First-principles data

r2SCANh gives Ba3Sn2O7 (I4/mmm) a ΔE_f of -2.55 eV atom⁻¹.
r2SCAN meta-GGA gives rock-salt LaS (Fm-3m) a ΔE_f of -2.44 eV atom⁻¹. Experimentally, it has a formation enthalpy of -456 kJ/mol (298 K).
r2SCAN meta-GGA predicts that MnCoGa (I4mm, no. 107) has a ΔE_f of -0.26 eV atom⁻¹.
r2SCAN meta-GGA predicts that ScHfZr4Ge4 (P4/m, no. 83) has a ΔE_f of -0.87 eV atom⁻¹.
r2SCAN meta-GGA gives ZrTaSi (Pnma, no. 62) a ΔE_f of -0.78 eV atom⁻¹.
r2SCAN meta-GGA gives Sc2Ni (Fd-3m) a ΔE_f of -0.32 eV atom⁻¹.
vdW-DF-cx predicts that CaSn2As2 (R-3m, no. 166) has a ΔE_f of -0.56 eV atom⁻¹.
HSEsol gives SrCu2GeSe4 (Ama2, no. 40) a ΔE_f of -0.85 eV atom⁻¹.
r2SCAN+rVV10 gives CuHg2BSe4 (I-4, no. 82) a ΔE_f of -0.20 eV atom⁻¹.
r2SCAN meta-GGA predicts that Ti4O (P2/c, no. 13) has a ΔE_f of -1.21 eV atom⁻¹.
r2SCANh gives MgZnS2 (P-4m2) a ΔE_f of -1.34 eV atom⁻¹.
HSE06 hybrid DFT predicts that BaGa2B2O7 (Cmcm, no. 63) has a ΔE_f of -2.46 eV atom⁻¹.
r2SCAN+rVV10 predicts that RhPSe (P213) has a ΔE_f of -0.75 eV atom⁻¹.
r2SCAN0 predicts that lithium hexafluorogermanate (P4_2/mnm, no. 136) has a ΔE_f of -3.05 eV atom⁻¹.
HSE06 hybrid DFT gives Zn2BeO3 (Cmc2_1, no. 36) a ΔE_f of -1.96 eV atom⁻¹.
r2SCAN+rVV10 predicts that GaAlTe3 (Cc) has a ΔE_f of -0.45 eV atom⁻¹.
DFT (PBEsol) gives LuCo3Be2 (P6/mmm) a ΔE_f of -0.29 eV atom⁻¹.
r2SCAN meta-GGA gives corundum-type gallium(III) oxide a ΔE_f of -2.07 eV atom⁻¹. In experiments on Ga2O3 (C2/m), the formation enthalpy is -2.254 eV/atom (298 K).
r2SCAN+rVV10 gives Lu3Se2S2 (C2/m, no. 12) a ΔE_f of -2.17 eV atom⁻¹.
r2SCAN+rVV10 gives thorium oxytelluride (P4/nmm, no. 129) a ΔE_f of -2.93 eV atom⁻¹.
r2SCAN meta-GGA gives Ba3Ni2O6 (I4/mmm, no. 139) a ΔE_f of -2.05 eV atom⁻¹.
r2SCAN+rVV10 predicts that CaBi3O6 (R-3) has a ΔE_f of -1.62 eV atom⁻¹.
rev-vdW-DF2 predicts that PNF2 (Cmc2_1, no. 36) has a ΔE_f of -1.78 eV atom⁻¹.
r2SCAN+rVV10 gives rock-salt lanthanum phosphide (Fm-3m, no. 225) a ΔE_f of -1.82 eV atom⁻¹. Measurements on it find a formation enthalpy of -72.2 kcal/mol (NaCl type).
r2SCAN+rVV10 gives CaMgGeO4 (Pnma, no. 62) a ΔE_f of -2.73 eV atom⁻¹.
r2SCAN+rVV10 predicts that Ca3(BO3)P (P63/mmc) has a ΔE_f of -2.64 eV atom⁻¹.
r2SCANh predicts that langasite-type La3Ga5SnO14 has a ΔE_f of -2.67 eV atom⁻¹.
r2SCAN meta-GGA gives Sc5CO5 (C2/m, no. 12) a ΔE_f of -3.09 eV atom⁻¹.
r2SCAN meta-GGA predicts that L12 FeNi3 has a ΔE_f of -0.13 eV atom⁻¹.
vdW-DF-cx predicts that ordered MoTe0.5Se1.5 (P3m1, no. 156) has a ΔE_f of -0.57 eV atom⁻¹.
vdW-DF-cx gives CdI2-type iridium ditelluride a ΔE_f of -0.23 eV atom⁻¹.
r2SCAN meta-GGA predicts that Ba3AlO5 (I4/mcm, no. 140) has a ΔE_f of -2.84 eV atom⁻¹.